Simulation summary

At the BEEF-vdW on rescaled rev-vdW-DF2 geometries level, Mo in place of one Ni atom 1.4 Å below the Al-terminated NiAl(100) surface (remark: the same calculation in rev-vdW-DF2 missed its lab check on pure metals) shows a segregation energy (from the like site 4.3 Å deep, negative if this site is favored) of -0.74 eV.